transition-state theory on r²SCAN+rVV10 run on tungsten adatom on molybdenum (211) (remark: this method missed its lab check on barriers; the adatom is metastable, as it's lower once it enters or rearranges the surface; the slab's magnetism may be an artefact) finished: Γ_hop per path in the second easiest direction at 25 °C = 1.3e-34 s⁻¹, Γ_hop per path in the second easiest direction at 100 °C = 2.3e-25 s⁻¹, Γ_hop per path in the second easiest direction at 250 °C = 8.4e-15 s⁻¹, Γ_hop per path in the second easiest direction at 400 °C = 6e-09 s⁻¹